Simulation summary

Task: estimate the r2SCAN+rVV10 result for GaMe3 adsorbed on β-Si3N4(0001) with 6.0 Cl and 6.0 NH per nm² (coverage 0.67 per nm², intact) (remark: at best metastable, as a reacted form is lower in r2SCAN+rVV10).
Answer: deformation energy of the surface 0.00 eV, deformation energy of the adsorbate 0.00 eV, interaction energy of the deformed adsorbate and surface -0.37 eV and nonlocal dispersion term of the adsorption energy -0.25 eV

Task: estimate the r2SCAN+rVV10 result for ZnEt2 adsorbed on hydroxylated tetragonal SrTiO3(001), SrO-ended, with 3.3 OH that bridge two Sr and 3.3 lattice OH per nm² (coverage 0.83 × 10¹⁴ cm⁻², molecular state) (remark: the real surface's reconstruction is left out; the surface is metastable, as it has a lower form; a bond of the surface opens).
Answer: deformation energy of the surface 0.58 eV, deformation energy of the adsorbate 0.99 eV, interaction energy of the deformed adsorbate and surface -3.39 eV and nonlocal dispersion term of the adsorption energy -0.53 eV